Calculated properties

Q: What does HSE06 on r2SCAN geometries give for an O atom (bonded to 2 In, 1 Ga and 1 Zn; to 1 In, 1 Ga and 1 Zn without the defect; 2.84 Å from the defect) at interstitial H (charge -1; as H on metal; nearest metals Ga at 1.6 Å, Zn at 2.9 Å, Ga at 3.2 Å, In at 3.2 Å and Ga at 3.3 Å) in non-crystalline InGaZnO4 (remark: such values missed their lab check; a learned potential made the glass; usually not the lowest form at this charge)?
A: The ¹⁷O quadrupolar coupling constant C_Q is 4.75 MHz.

Q: What does transition-state theory on HSE06-D3(BJ)//r2SCAN+rVV10 give for Hf(NO3)4 adsorbed on a full inhibitor layer of acetic acid (bound by AcOH + OH* → C2H3O2* + H2O; 3.4 per nm²), less one molecule per cell, on OH-terminated amorphous SiO2 (4.1 OH nm⁻²) (slab cell with a surface area of 1.45 nm²) (remark: not checked against measurements; one patch of a glass that a learned potential made; the slab has a lower form; with estimated vibrations)?
A: The Arrhenius E_des for intact molecular desorption at 250 °C is 1.22 eV, the log10 of the rate constant for non-dissociative desorption in s⁻¹ at 150 °C is 5.3, the log10 of the rate constant for non-dissociative desorption in s⁻¹ at 250 °C is 8.1 and the log10 of the rate constant for non-dissociative desorption in s⁻¹ at 350 °C is 10.0.

Task: estimate the HSE06 hybrid DFT result for Cu_{Hf} in monoclinic HfO2 [P21/c] (charge -2, spin 1/2, about C1 symmetry, nucleus: Hf with 7 O at 1.99 to 2.27 Å, 3.73 Å from the atom with the most spin) (remark: hardly checked against measurements for such a metal; the isotropic part lacks core polarization).
Answer: hafnium-177 hyperfine interaction tensor eigenvalue closest to zero 5.23 MHz, hafnium-177 hyperfine interaction tensor eigenvalue with the middle absolute value 5.41 MHz and ¹⁷⁷Hf A-tensor eigenvalue of largest magnitude 7.08 MHz